When the reaction [C2H3O2]* + Ru(acac)2(CO)2 → [C2H3O2]Ru(acac)2(CO)* + CO (Ru(acac)2(CO)2 = bis(acetylacetonato)dicarbonylruthenium) at a full inhibitor layer of acetic acid (bound by AcOH + OH* → C2H3O2* + H2O; 3.4 per nm²) on amorphous SiO2 with 4.1 OH per nm² (1.45 nm² cell, gas at 10 Pa) is calculated with transition-state theory on optB88-vdW//r2SCAN+rVV10 (remark: not checked against measurements; an unconfirmed saddle; crowded by its periodic images; one patch of a glass that a learned potential made; the slab has a lower form; with estimated vibrations), the decadic logarithm of the rate coefficient in s⁻¹ for reaction out of the adsorbed state at 250 °C is -11.8.